{"formula": "Sc2O3 in the amorphous state", "case": "one triplet O2 molecule, static geometry at the minimum-energy site of one simulation cell, centre 2.02 Å from the closest atom of the guest-free glass, closest contact O···O = 2.40 Å", "xc": "r2SCAN+rVV10", "remark": "a learned potential made the glass; bonds of the glass change; the search can miss sites where the gas takes an electron or reacts", "sum of the net Bader charges of the molecule's atoms [e]": -0.30, "fraction of the free-molecule spin retained on the molecule": 0.85, "length of the intramolecular bond (r_intra) [Å]": 1.248, "largest atomic displacement u_max (glass atoms only) [Å]": 1.13, "strain energy stored in the glass [eV]": 0.34, "strain energy not recovered on removing the gas [eV]": 0.08}
{"formula": "TiSi2O6 in the amorphous state", "case": "one CO2 molecule, static structure, most stable location in one simulation box, center-to-nearest-atom distance in undisturbed glass: 2.62 Å, shortest contact: O···Ti 2.28 Å", "xc": "r2SCAN+rVV10", "remark": "a learned potential made the glass; bonds of the glass change; for the intact gas, which may also react with the glass; counted from a lower form of the glass", "sum of the net Bader charges of the molecule's atoms [e]": -0.01, "greatest distance between bonded atoms of the molecule [Å]": 1.175, "largest atomic displacement u_max (glass atoms only) [Å]": 0.69, "strain energy stored in the glass [eV]": 0.20}